Computed values

LiScPdGe (F-43m, No. 216) by HSE => theoretical band gap Eg 0.80 eV
selenium dioxide (SeO2) (P41212, No. 92) by LDA => theoretical band gap Eg 2.54 eV